Computed values

Calculations on an In atom (with a share of the trapped electrons; neighbours O at 2.19, 2.19, 2.32 and 2.42 Å; nearest metal Ga at 2.59 Å; 1.88 Å from the defect) at an O vacancy (charge 0; the missing O was bonded to 2 In, 1 Ga and 1 Zn; nearest metals In at 1.9 Å, Ga at 2.2 Å, Zn at 2.4 Å, In at 2.8 Å and Ga at 3.5 Å) in amorphous In-Ga-Zn oxide (In:Ga:Zn = 2:3:1) with LAK ΔSCF on r²SCAN geometries (remark: not checked against measurements; a learned potential made the glass) yield an In 3d chemical shift in binding energy, referenced to the average of all In sites in the defect-free film of -0.19 eV.
With HSE06 at r²SCAN's lattice, we obtain for a complex of a N dopant on an O site and a Ti dopant on a Zr site in monoclinic ZrO2 (charge +3, at a 3-fold site of O, C1 symmetry, local vibrational mode: the only one) (remark: its lab check passed, but had no case like this) an ω_harm of 990 cm-1.
Calculations on an O atom (bonded to 2 In and 1 Ga; to 3 In and 1 Ga without the defect; 3.27 Å from the defect) at an O vacancy (charge 0; the missing O was bonded to 4 In; nearest metals In at 1.7 Å, In at 2.1 Å, In at 2.1 Å, In at 2.3 Å and Ga at 3.3 Å) in amorphous indium gallium zinc oxide with an atomic ratio of In:Ga:Zn = 3:2:1 with HSE06 on r²SCAN geometries (remark: such values missed their lab check; a learned potential made the glass; the sign means little, as η is near 1) yield a ¹⁷O C_Q of 2.33 MHz.
With DFT (r2SCAN), we obtain for a complex of an Al substitutional and interstitial Ni in diamond cubic Si (Fd-3m, #227) (μ_tot(q = 0) = 1 μB, μ_tot(q = -1) = 0 μB) (remark: such barriers missed their lab check, and real ones can be far lower) a Marcus-theory energy barrier to hole capture, initial charge -1 of 0.26 eV.
With r²SCAN on HSE06 geometries, we obtain for a complex of a Li dopant on an Al site and a Mg dopant on an Al site in w-AlN (charge 0, spin 3/2, about Cs symmetry, nucleus: Mg with 4 N at 2.00 to 2.08 Å, part of the defect, 2.08 Å from the atom with the most spin) a ²⁵Mg quadrupolar coupling constant C_Q of 11.1 MHz and a ∫(ρ↑ − ρ↓) dV over the atom's Voronoi cell of 0.013 electrons.
With RPBE-D3//r²SCAN+rVV10, we obtain for InMe3 adsorbed on a free monolayer of MoSe2 (molecularly adsorbed at 0.66 per nm²) (remark: not checked against measurements) an E_ads (negative for stable adsorption) of -0.63 eV.
With rev-vdW-DF2, we obtain for the reaction CH3CH2OH* → CH3CHOH* + H* on Rh(111) precovered with 1.9 (EtCp) per nm² (1.57 nm² cell) (remark: this method missed its lab check on clean surfaces' barriers; any barrier to entering the layer is left out) an apparent activation energy relative to the gas-phase reactant of 0.10 eV.
Calculations on an O atom (bonded to N, and to Mo of the surface) of intact adsorbed Co(CO)3(NO) on pristine Mo(110) (adsorbate coverage of 0.89 per nm²) with RPBE ΔSCF on r²SCAN+rVV10 geometries (remark: not checked against measurements) yield an O 1s BE shift (after adding the work function of the surface without adsorbates, reference: O attached to N in Co(CO)3(NO) vapor) of -5.07 eV.
Calculations on an O monomer on Pd(100) with RPBE (remark: the same calculation in r2SCAN+rVV10 missed its lab check on barriers; the slab's magnetism may be an artefact) yield an E_d (hopping, easiest direction) of 0.126 eV.
With DD-PBE0 on HSE06 geometries, we obtain for Cu on Hf's site in HfSiO4 (I41/amd) (charge 0, spin 3/2, about Cs symmetry) (remark: a lower, rearranged state exists; the ground state is unsure) a spin population summed over all Cu atoms of 1.10 electrons, a spin population summed over all Hf atoms of -0.01 electrons, a spin population summed over all O atoms of 1.92 electrons and a spin population summed over all Si atoms of -0.01 electrons.
With PBEsol ΔSCF on r²SCAN geometries, we obtain for a Se dopant on an O site in beta-Ga2O3 (charge +2, on the O site with 3 Ga at 1.84 to 1.94 Å, atom: Ga with 3 O at 1.80 to 1.84 Å and 1 Se at 2.35 Å, 2.4 Å from the defect) (remark: such values missed their lab check, which had only other elements) a Ga 2p XPS chemical shift vs. the equivalent site in the defect-free crystal of 0.90 eV and a ΔE_B(Ga 2p) relative to the perfect-crystal Ga site average of 0.97 eV.
Calculations on N on O's site in HfZrO4 (Pc) (on the O site with 2 Hf + 2 Zr neighbours at a mean 2.19 Å, net spin 0 μB at charge +5 and 1 μB at charge +4, in a metastable form at charge +5) with DD-r²SCAN (remark: it has rearranged away from the named sites; a lower electronic state was found; one charge is never the lowest (negative U); an unsure charge correction; a lower structure may be missing; the host also self-traps holes; such values missed their lab check) yield a vertical optical transition energy for hole ionization at q = +5 of 1.99 eV.
With PBE0-D3(BJ)/SMD//B3LYP-D4, we obtain for breaking of the Ge–O bond of cluster Ge(GeH3)3–OGeH3 (model of the native oxide on germanium) by HF in water (plus 3 explicit H2O, etchant conc. 1 M, proceeding associatively) (remark: this method missed its lab check; no saddle was found, so a constrained structure stands in for it) a ΔG_TS1 relative to the sum of the isolated reactants (Ge–F bond making, T = 25 °C) of 73.1 kJ mol⁻¹ and a Gibbs energy at 25 °C of the second transition state, where the germanium–oxygen bond breaks, referenced to infinitely separated reactants of 28.1 kJ mol⁻¹.
Calculations on interstitial Ti in zinc blende ZnS (optimal growth conditions for doping, Ti at -1.35 eV on a chemical-potential scale where the pure element is 0) with r²SCAN with HSE06 band edges (remark: a lower state may be missing; an unsure finite-size correction; not checked against measurements) yield a defect formation energy ΔH_D,q (q = +4, E_F = E_V) of -1.42 eV and a defect formation energy ΔH_D,q (q = +3, E_F = E_V) of -1.06 eV.
Calculations on an O atom (bonded to As and Ga of the surface) of adsorbed atomic O on bare (110) face of In0.5Ga0.5As (adsorbate coverage of 0.69 per nm²) with r²SCAN+rVV10 (remark: the alloy is an ordered stand-in; a bond of the surface opens) yield an O(adsorbate)-As(surface) bond distance of 1.80 Å, an O(adsorbate)-Ga(surface) bond distance of 1.81 Å and a perpendicular height above the outermost heavy atom of the adsorbate-free substrate of 0.0 Å.
Calculations on an O atom (bonded to 4 In at 2.18 to 2.26 Å) in amorphous indium gallium zinc oxide with an atomic ratio of In:Ga:Zn = 10:1:1 (pristine structure from quench run 5) with LAK on r²SCAN geometries (remark: such values missed their lab check; a learned potential made the glass) yield a ¹⁷O C_Q of 2.85 MHz.
Calculations on a complex of a C dopant on an O site and a Zn dopant on an In site in bixbyite In2O3 (Ia-3, #206) (lowest-energy structure taken separately for each charge) with hybrid DFT (HSE06) (remark: not checked against measurements) yield a minimum principal component of the elastic dipole tensor, charge state +3, Fermi level at the valence band maximum (positive for expansion) of 9.3 eV, an intermediate principal component of the defect elastic dipole in charge state +3, Fermi energy at the valence-band maximum, positive for a defect that expands the host of 11.3 eV and a largest principal value of the elastic dipole tensor in charge state +3 with the Fermi level at the VBM (positive for lattice expansion) of 19.8 eV.
Calculations on polar orthorhombic (Pca21) HfO2 with Ca on 6.25% of the cation sites and compensating vacancies on 3.12% of the O sites (clamped to the polar phase's (111) plane at 0% biaxial strain, in its own lowest orientation, one quasi-random Hf30Ca2O62 cell) with DFT (PBEsol) (remark: not checked against measurements) yield an energy relative to the polar o-phase (Pca2_1) film of 0.0 meV per formula unit.
Calculations on a complex of a Ti dopant on a Si site and interstitial H in β-Si3N4 (P63/m, #176) (μ_tot(q = 0) = 1 μB, μ_tot(q = -1) = 0 μB, q = 0 in a metastable atomic configuration) with hybrid DFT (HSE06) yield a mass-weighted structural difference ΔQ = (Σ m_i ΔR_i²)^½ between charge states 0 and -1 of 3.33 amu^½ Å and a ΔR_max between charge states 0 and -1 of 1.16 Å.
With rev-vdW-DF2, we obtain for CH3CH(CH3)NCHCHNC(CH2)CH3 adsorbed on the (100) facet of NiAl with Al as the terminating layer (remark: this method missed its lab check) an adsorption energy (negative values indicate binding) of -5.02 eV and a formation energy referenced to gas-phase CH4, NH3 and H2 of 4.60 eV.
Calculations on Ru(10-10) slab, initially bare, with Cl surface coverage of 17.4 atoms per square nanometre (surface unit cell of 0.92 nm²) with r²SCAN+rVV10 (remark: a rebuilt layer, which a real surface needn't reach; its electronic state is in doubt; r2SCAN+rVV10's magnetism here may be an artefact) yield a Bader charge before modification (mean), lifted surface Ru bonded to 5 added Cl of -0.04 e and an average Bader atomic charge after the modification, for lifted surface Ru bonded to 5 of the added Cl of 1.43 e.
With r²SCAN-D4//ωB97X-D3(BJ), we obtain for the gas-phase dissociative ionization e⁻ + Zr(OMe)4(NHMe2) → Zr(OMe)3(NHMe2) + OCH3⁺ (rearranged) + 2 e⁻ (remark: not checked against measurements) a thermochemical threshold E_th(0 K) of 12.03 eV.
With r²SCAN+rVV10, we obtain for one Nb atom on substrate-free monolayer 1H-MoSe2 with an isolated O_Se point defect in the top Se sublayer (adsorbed state reached from the upper face, periodic substrate layer of 81 atoms) a HOMO level, with the atom-side vacuum level as zero of -4.35 eV and an E_LUMO vs. vacuum level on the side with the atom of -3.94 eV.
Calculations on a Cl atom (bonded to Ta; Cl-Ta 2.26 Å; one of 2 alike) of intact adsorbed TaCl5 on a-Al2O3 (7.2 F/nm²) (adsorbate coverage of 0.90 per nm²) with r²SCAN ΔSCF on r²SCAN+rVV10 geometries (remark: not checked against measurements; one small patch, and a learned potential made the glass; the surface is metastable, as it has a lower form; a bond of the surface opens) yield a Cl 2p3/2 CLS relative to gas-phase TaCl5 (Cl bonded to Ta, averaged over 5 atoms) of -0.35 eV, a ΔE_IS(Cl 2p3/2) relative to Cl bonded to Ta in gaseous TaCl5, averaged over 5 such Cl atoms of 0.37 eV and a CLS_FS of Cl 2p3/2 with respect to Cl bonded to Ta in gaseous TaCl5, a mean over 5 such atoms of -0.72 eV.